Simulation summary

Task: estimate the r2SCAN+rVV10 result for C3H5N5O6 in P-1.
Answer: me* at 6° from b 20 m_0

Q: What does r2SCAN+rVV10 give for Bi4As2Se3 in P-3m1?
A: The electron effective mass in the ab plane is 0.092 m_0 and the electron effective mass along c is 3.4 m_0.

Q: What does r2SCAN give for PdCrSnO6 in P42nm?
A: The electron effective mass in the ab plane is 6.9 m_0.

Task: estimate the r2SCAN result for scheelite-type NaTcO4.
Answer: electron effective mass in the ab plane 2.3 m_0 and electron effective mass along c 5.2 m_0

Task: estimate the r2SCAN result for SnSi2O6 in C2/c.
Answer: electron effective mass me* at 3° from a 0.45 m_0, electron effective mass along b 0.50 m_0 and me* at 3° from the ab-plane normal 0.58 m_0

Task: estimate the r2SCAN result for Ce2O2Se in P-3m1.
Answer: electron effective mass in the ab plane 4.1 m_0 and electron effective mass along c 13 m_0

Task: estimate the r2SCAN+rVV10 result for Tl4Ta2Se11 in P-1.
Answer: me* (10° from [110]) 1.0 m_0, me* (12° from [10−1]) 2.6 m_0 and me* (13° from [1−11]) 4.1 m_0

Task: estimate the r2SCAN result for Ca3Ta4O12F2 in R-3m.
Answer: electron effective mass in the ab plane 1.1 m_0 and electron effective mass along c 0.68 m_0

Task: estimate the r2SCAN+U result for LTO Nd2NiO4.
Answer: electron effective mass along c 0.62 m_0, electron m* (∥ a) 0.94 m_0 and electron effective mass along b 1.9 m_0

Task: estimate the r2SCAN result for PaMoO5 in C2/c.
Answer: electron effective mass along b 3.3 m_0, electron m* (∥ a) 3.4 m_0 and out-of-plane (⊥ ab) electron effective mass m* 14 m_0

Task: estimate the r2SCAN result for CuSe2O5 in Pbcn.
Answer: electron effective mass along b 12 m_0, electron m* (∥ a) 14 m_0 and electron effective mass along c 19 m_0

Q: What does r2SCAN give for RbZnScF6 in Imma?
A: The electron m* (∥ a) is 0.58 m_0, the electron effective mass along c is 0.59 m_0 and the electron effective mass along b is 0.60 m_0.

Q: What does r2SCAN+rVV10 give for CsNaB2Cl8 in P-3?
A: The electron effective mass in the ab plane is 1.6 m_0 and the electron effective mass along c is 1.5 m_0.

Task: estimate the r2SCAN+rVV10 result for PtPuBr6 in C2/m.
Answer: me* (8° from [10−1]) 1.9 m_0, me* (8° from [101]) 20 m_0 and electron effective mass along b 36 m_0

Task: estimate the r2SCAN+rVV10 result for TlSb5S8 in Pc.
Answer: electron effective mass at 12° from the c axis 0.81 m_0, effective electron mass at 12° to the a* axis 1.8 m_0 and electron effective mass along b 7.5 m_0

Q: What does r2SCAN give for Li3In3RhO8 in R-3m?
A: The electron effective mass in the ab plane is 2.0 m_0 and the electron effective mass along c is 6.4 m_0.

Task: estimate the r2SCAN+rVV10 result for ordered Mg0.5Hg0.5SnAs2 in I-4.
Answer: electron effective mass in the ab plane 0.027 m_0 and electron effective mass along c 0.028 m_0

Task: estimate the r2SCAN+U result for PrUO4 in R-3m.
Answer: electron effective mass in the ab plane 11 m_0

Q: What does r2SCAN+rVV10 give for Ba2SeICl in P3m1?
A: The electron effective mass in the ab plane is 0.82 m_0 and the electron effective mass along c is 0.40 m_0.

Q: What does r2SCAN+rVV10 give for C8H21O4PS in P-1?
A: The me* (3° from [01−1]) is 1.8 m_0, the me* (5° from [011]) is 2.9 m_0 and the effective electron mass at 5° to the a* axis is 8.1 m_0.

Task: estimate the r2SCAN+U+rVV10 result for CdWF6 in C2/m.
Answer: electron effective mass along c 7.5 m_0

Q: What does r2SCAN give for CsNi(CN)2Br in I4/mmm?
A: The electron effective mass in the ab plane is 28 m_0 and the electron effective mass along c is 2.9 m_0.

Q: What does r2SCAN give for Pb3Si2B6O16 in P-1?
A: The me* (16° from [11−1]) is 0.75 m_0, the me* (11° from [111]) is 1.2 m_0 and the me* (12° from [1−10]) is 1.5 m_0.

Task: estimate the r2SCAN+rVV10 result for C14H16N2S2 in P21/c.
Answer: me* at 9° from the ab-plane normal 1.0 m_0, electron effective mass along b 2.2 m_0 and electron effective mass me* at 9° from a 4.3 m_0

Task: estimate the r2SCAN result for CsCeF6 in P42/m.
Answer: electron effective mass in the ab plane 6.2 m_0

Q: What does r2SCAN+U give for SrAcVO4 in I4mm?
A: The electron effective mass in the ab plane is 0.58 m_0.

Task: estimate the r2SCAN+rVV10 result for LaAg3Cl6 in R-3.
Answer: electron effective mass in the ab plane 0.53 m_0 and electron effective mass along c 0.52 m_0

Q: What does r2SCAN+U give for Ag2ZnNiF6 in P-1?
A: The me* (7° from [101]) is 0.43 m_0, the me* (7° from [011]) is 0.46 m_0 and the electron effective mass along [110] is 0.47 m_0.

Task: estimate the r2SCAN+rVV10 result for Na2LiSbCl6 in R3.
Answer: electron effective mass in the ab plane 4.4 m_0 and electron effective mass along c 1.1 m_0

Q: What does r2SCAN+rVV10 give for C8H8HoNO9 in P-1?
A: The me* (11° from [011]) is 8.7 m_0 and the electron effective mass me* at 11° from a is 22 m_0.

Q: What does r2SCAN+rVV10 give for BaYAuTe2Se in Cmcm?
A: The electron m* (∥ a) is 0.38 m_0, the electron effective mass along c is 0.92 m_0 and the electron effective mass along b is 1.1 m_0.

Q: What does r2SCAN give for Ag3Bi3GeS8 in R-3m?
A: The electron effective mass in the ab plane is 0.62 m_0 and the electron effective mass along c is 2.1 m_0.